Calculated properties

- Na2SnGeCl6 [R3]: PET-MAD-S 1.6 (machine-learned potential) atomic volume 30.4 Å³ per atom
- CaSbO2Cl [P21/m]: HSE06 calculated energy gap 4.40 eV
- AsSBr [P21/m]: HSE06+D3 lowest zone-center optical phonon frequency (negative if imaginary) -83.55 cm-1
- Ga4TeSeS2 [Cm], -1% biaxial strain in the (100) plane: r2SCAN+D3(BJ) lowest zone-center optical phonon frequency (negative if imaginary) 60.26 cm-1
- Ti2GaP [R-3m]: PET-MAD-S 1.6 (machine-learned potential) enthalpy of formation -0.81 eV/atom
- Cs2AsCl5 [I4mm]: r2SCAN (remark: doubtful) m_e* 1.70 m_e
- SnZrICl5 [P1]: PBEsol mass per unit volume 3.556 g cm⁻³, mean nearest-neighbor separation 2.539 Å, a-axis lattice constant 6.556 Å, unit-cell edge length b 6.694 Å, unit cell dimension c 7.123 Å, mean nearest-neighbour distance of Cl 2.444 Å
- ordered Sr0.5Ca0.5NiC [Fmmm]: r2SCAN average nearest-neighbor distance around Sr (CN = 4) 2.680 Å
- LaIrGa5 [P4/mmm]: LDA enthalpy of formation -0.57 eV/atom
- Ta5W3 [P4/mmm]: vdW-DF-cx density of states within about 0.2 eV of the Fermi energy 0.892 states/eV per atom
- CsPbBiCl6 [P312]: PET-MAD-S 1.6 (machine-learned potential) enthalpy of formation -1.52 eV/atom
- Sc2Ir [I4/mmm]: optPBE-vdW density of states within about 0.2 eV of the Fermi energy 1.133 states/eV per atom, average Fermi velocity 2.692 10⁵ m/s